{"formula": "clean Ta(110) surface", "case": "surface Ta atom (bonded to 10 Ta, and to N of the adsorbate; level with the adsorbate-free surface's top heavy atom; one of 2 alike) beside the adsorbed product of the step NH3 → NH2* + H* (NH3 dissociates at a bond to H), coverage 0.81 per nm²", "xc": "r²SCAN ΔSCF on r²SCAN+rVV10 geometries", "remark": "the product may have lower forms", "Ta 4f7/2 binding energy (referenced to the Fermi level, calibrated to one measured line) [eV]": 22.08, "binding energy offset of the tantalum 4f7/2 photoemission peak from the substrate's own peak [eV]": 0.51, "Ta 4f7/2 XPS shift due to initial-state effects, measured from the substrate's own peak [eV]": 0.63, "Ta 4f7/2 XPS shift due to final-state effects, measured from the substrate's own peak [eV]": -0.12}
{"formula": "distorted cubic TaN(100) without adsorbates", "case": "surface Ta atom (bonded to 5 N, and to Cl of the adsorbate; 0.6 Å below the adsorbate-free surface's top heavy atom; one of 3 alike) beside intact adsorbed SiHCl3, coverage 0.65 per nm²", "xc": "PBEsol ΔSCF on r²SCAN+rVV10 geometries", "remark": "its lab check passed, but had no case like this; the thin slab distorts; the surface is metastable, as it has a lower form; partly dissociated, with a bond stretched by over 18%; the slab is probably too thin, so it may be 0.4 eV off; its calibration, in a metal, may not carry over; at best metastable, as a reacted form is lower", "Ta 4f7/2 binding energy (referenced to the Fermi level, calibrated to one measured line) [eV]": 23.82}